Calculations on a neutral zinc antisite on the zirconium site (ZnZr) (next to 3 Sc, 12 Zn and 1 Zr) in Zn₈Zr₃Sc (space group P3m1) (36-atom simulation cell, with respect to the elemental phases) with LDA (remark: doubtful: it includes the strain energy of another functional's geometry) yield an energy of formation of 0.42 eV.
Calculations on a neutral P vacancy (site 3 of 4) in In3Al3P4As2 (space group P3m1) (36-atom cell, from the pure elements) with SevenNet-l3i5 (machine-learned potential) yield an energy of formation of 2.92 eV.
With r2SCAN, we obtain for a neutral phosphorus vacancy defect (VP) in Rh₅Sc₂P₂ (space group P4/mmm) (36-atom simulation cell, with respect to the elemental phases) an energy of formation of 3.48 eV.
With r2SCAN, we obtain for a neutral Mg-on-Ga antisite (3-fold site) in Mg2La3Ga9 (space group C2/m) (28-atom cell, from the pure elements) an energy of formation of 0.58 eV.
Calculations on a neutral tellurium vacancy defect (VTe) in a sheet of Cu₂TeCl₆ (36-atom simulation cell, with respect to the elemental phases) with PBEsol yield an energy of formation of 1.00 eV.
Calculations on a neutral hafnium antisite on the tellurium site (HfTe) (site 5 of 5) in a sheet of hafnium pentatelluride (HfTe₅) (30-atom cell, Hf-rich growth conditions) with r2SCAN (remark: doubtful: a label or description may not fit the structure that was computed) yield an energy of formation of -1.51 eV.
Calculations on a neutral O vacancy (next to 1 Hf and 1 Mo) in Ba3Hf2MoO9 (space group P-3m1) (30-atom cell, from the pure elements) with BLYP (remark: doubtful: it includes the strain energy of another functional's geometry) yield an energy of formation of 6.15 eV.
Calculations on a neutral indium vacancy defect (VIn) (site 2 of 3) in ordered In₀.₃₇₅Ga₀.₂₅Al₀.₃₇₅As (space group P222) (32-atom simulation cell, with respect to the elemental phases) with HSE06 (remark: doubtful: it includes the strain energy of another functional's geometry) yield an energy of formation of 4.33 eV.
Calculations on a neutral interstitial fluorine atom (Fᵢ) in α-diboron trioxide (45-atom cell, B-rich growth conditions) with SevenNet-l3i5 (machine-learned potential) yield an energy of formation of 0.09 eV.
Calculations on a neutral aluminum antisite on the calcium site (AlCa) in AlRh₃Ca₂ (space group R3̄m) (24-atom simulation cell, with respect to the elemental phases) with PET-OMat-S (machine-learned potential) yield an energy of formation of 0.31 eV.
Calculations on a neutral Cu-on-S antisite in KCuS (space group P63/mmc) (24-atom cell, from the pure elements) with r2SCAN yield an energy of formation of 4.70 eV.
With MS-B86bl, we obtain for a neutral indium interstitial (Inᵢ) in In₃PAsSb (space group P4̄m2) (24-atom simulation cell, with respect to the elemental phases) (remark: doubtful: it includes the strain energy of another functional's geometry) an energy of formation of 1.77 eV.
Calculations on a neutral tin antisite on the iridium site (SnIr) (5-fold site) in Sn₂Ir₂Ca (space group P4/nmm) (30-atom simulation cell, with respect to the elemental phases) with optB86b-vdW (remark: doubtful: it includes the strain energy of another functional's geometry) yield an energy of formation of 1.05 eV.
Calculations on a neutral interstitial boron atom (Bᵢ) in Zn₄PdHf (space group P6/mmm) (36-atom simulation cell, with respect to the elemental phases) with r2SCAN yield an energy of formation of 1.05 eV.
With OFR2, we obtain for a neutral gold vacancy defect (VAu) (site 3 of 3) in Au₃Pt (space group Pmm2) (32-atom cell, Pt-rich growth conditions) (remark: doubtful: it includes the strain energy of another functional's geometry) an energy of formation of 0.92 eV.
With r2SCAN+SOC, we obtain for a neutral titanium antisite on the molybdenum site (TiMo) (8-fold site) in MoTi (space group Pmmn) (32-atom cell, Ti-rich growth conditions) (remark: doubtful: it includes the strain energy of another functional's geometry) an energy of formation of 0.29 eV.
With PET-OMat-S (machine-learned potential), we obtain for a neutral Ge vacancy (site 8 of 13) in SnGe13 (space group Cm) (42-atom cell, Ge-rich) an energy of formation of 2.45 eV.
With HSE06, we obtain for a neutral interstitial hydrogen atom (Hᵢ) in SnGa₅Sr₃Ba₂ (space group P6̄m2) (33-atom simulation cell, with respect to the elemental phases) (remark: doubtful: it includes the strain energy of another functional's geometry) an energy of formation of 0.12 eV.
With TM, we obtain for a neutral zirconium vacancy defect (VZr) (next to 4 Ag and 8 Zr) in AgZr₄Hf (space group P4/mmm) (24-atom simulation cell, with respect to the elemental phases) (remark: doubtful: it includes the strain energy of another functional's geometry) an energy of formation of 2.67 eV.
Calculations on a neutral Zr vacancy (site 1 of 2) in Zr4InC2S (space group P-6m2) (32-atom cell, from the pure elements) with PET-OMat-S (machine-learned potential) yield an energy of formation of 4.37 eV.
Calculations on a neutral tin vacancy defect (VSn) in SnNi₂Sb (space group P6̄m2) (32-atom simulation cell, with respect to the elemental phases) with r2SCAN+rVV10 yield an energy of formation of 2.78 eV.
Calculations on a neutral zirconium vacancy defect (VZr) (site 1 of 2) in ordered Zr₀.₇₅Ti₀.₂₅N (space group Cmmm) (32-atom simulation cell, with respect to the elemental phases) with LDA (remark: doubtful: it includes the strain energy of another functional's geometry) yield an energy of formation of 3.48 eV.
With r2SCAN, we obtain for a neutral manganese interstitial (Mnᵢ) in GaMnGe (space group I4/mmm) (30-atom simulation cell, with respect to the elemental phases) an energy of formation of 0.43 eV.
Calculations on a neutral sulfur vacancy defect (VS) (site 5 of 5) in Zn₄Mg₂S₅Se (space group Cm) (36-atom simulation cell, with respect to the elemental phases) with PBEsol yield an energy of formation of 3.66 eV.